Simulation summary

formula & symmetry & system & measured & theory & remark & formation energy [eV per atom] \\
\hline
MgZn3O4 & Amm2 & - & - & PBE & - & -1.73 \\
Ba3SrSn4O12 & No. 229 & - & - & PBEsol & - & -2.31 \\
AgAl & No. 166 & - & - & MACE-MPA-0 (machine-learned potential) & - & -0.05 \\
marcasite iron ditelluride & - & - & formation enthalpy = -17.2 kcal/mol, or -0.249 eV/atom (298 K) & PBEsol & doubtful & -0.26 \\
InAl2Ga3N6 & No. 6 & - & - & PET-MAD-S 1.6 (machine-learned potential) & - & -0.86 \\
WTe2 & Pmn21 & sheet, 1 layer & - & PET-MAD-S 1.6 (machine-learned potential) & doubtful: it includes the strain energy of another functional's geometry & -0.10 \\
Cs2AgGaCl6 & No. 164 & - & - & MACE-MPA-0 (machine-learned potential) & - & -1.48 \\
Mo4S3Se2Te3 & Cm & - & - & SevenNet-0+D3(BJ) (machine-learned potential) & - & -0.68 \\
LiBiHf2O6 & No. 146 & - & - & LDA & - & -3.06 \\
rock-salt NbC & Fm-3m & - & formation enthalpy = -138 kJ/mol, or -0.715 eV/atom (298 K) & SevenNet-l3i5 (machine-learned potential) & - & -0.53 \\
lithium thiogallate (LiGaS2) & No. 156 & - & - & PET-MAD-S 1.6 (machine-learned potential) & - & -1.09 \\
LiTa2S4 & No. 164 & two-dimensional structure, 1 layer & - & optB88-vdW & doubtful: it includes the strain energy of another functional's geometry & -1.37 \\